DFT results

- TaPt3 on c-BN(001): r²SCAN with HSE06 band edges (remark: this method failed its lab check) Schottky barrier height for electrons 3.56 eV, Schottky barrier height for holes 2.22 eV